According to r2SCAN, Li6O(PO4)Br (space group F-43m) has a band center of the strongest IR absorption of 506 1/cm, a maximum IR mode intensity of 2810 km/mol, a total IR intensity of 6564 km/mol and a frequency of the highest polar LO mode of 1084 1/cm.